DFT results

Calculations on a vanadium atom occupying a Ga lattice site in ZnInGaO4 in R3m (modeled as ordered, 1 x 10^20 defects per cm^3 of charge +2, ignoring phonon scattering by free carriers, mean over all directions) with HSE06 (partly with r²SCAN force constants) + T-matrix and Boltzmann transport (remark: the same calculation in r2SCAN missed its lab check on dopants that give free carriers; the real, disordered material conducts heat much less well) yield a lattice thermal conductivity at 300 K with defect scattering from the mass difference only of 25.2 W m-1 K-1. With r²SCAN + T-matrix and Boltzmann transport, we obtain for Ni on C's site in 4H-SiC in P63mc (4H polytype, quasi-cubic (k) C site, charge +2, Ni relaxed off the site, like an interstitial beside a vacancy, no free-carrier scattering, averaged over directions) (remark: this method missed its lab check on dopants that give free carriers; the defect's scattering is probably a little low) a κ_lat(300 K) at a defect concentration of 1×10¹⁷ cm⁻³ of 426 W m-1 K-1, a 300 K lattice thermal conductivity at a defect density of 1E18 cm-3 of 402 W m-1 K-1, a phonon contribution to the thermal conductivity at 300 K with 1 × 10¹⁹ defects per cm³ of 295 W m-1 K-1 and a phonon thermal conductivity at 300 K and a defect density of 1 × 10²⁰ cm⁻³ of 135 W m-1 K-1. With PBEsol (partly with r²SCAN force constants) + T-matrix and Boltzmann transport, we obtain for N on C's site in C in Fd-3m (charge -1, no free-carrier scattering, 1e20 defects/cm³) (remark: the same calculation in r2SCAN missed its lab check on dopants that give free carriers; from a small supercell, whose images affect the defect strongly) a lattice thermal conductivity at 300 K with defect scattering from the mass difference only of 2220 W m-1 K-1 and a LTC at 300 K with the defect modelled solely by changes in interatomic force constants of 969 W m-1 K-1. Calculations on an As atom occupying an Al lattice site in α-Al2O3 in R-3c (defect charge +2, conc. 1E20 cm-3, w/o free-carrier scattering, directional avg.) with r²SCAN + T-matrix and Boltzmann transport (remark: this method missed its lab check on dopants that give free carriers) yield a lattice thermal conductivity at 300 K with defect scattering from the mass difference only of 33.8 W m-1 K-1.